{"compound": "SnGeSi4O12", "space_group": "C2", "method": "r²SCAN+D3(BJ)-ATM", "CBM effective mass [m0]": 0.75}
{"compound": "ordered Hf0.5Zr0.5O2", "space_group": "I4_1/a", "method": "optB88-vdW", "CBM effective mass [m0]": 0.84}